DFT results

InAlSb2 [P-4m2], +1.5% biaxial strain in the (001) plane, other dimensions held | DFT (PBEsol) | mean nearest-neighbour distance 2.741 angstrom | shortest bond length from Al to its first coordination sphere 2.712 angstrom | longest Al–neighbour distance in the first coordination sphere 2.712 angstrom
Zn4SnGeSi2N8 [P1], -1% biaxial strain in the (001) plane | DFT (PBE) | a-axis lattice constant 5.179 angstrom | b 5.443 angstrom | unit cell dimension c 6.523 angstrom | calculated density 5.609 g cm⁻³ | mean nearest-neighbour distance 1.850 angstrom | shortest bond length from N to its first coordination sphere 1.738 angstrom
ordered PbHf0.5Ti0.5O3 [I4mm, No. 107], +2% biaxial strain in the (100) plane, other dimensions held | GLLB-SC | computed smallest valence-to-conduction band gap at the same k-point 4.327 eV
Zr2HfBa3O9 [P4/mmm, No. 123] | DFT (PBE) | effective mass of electrons 0.52 m_0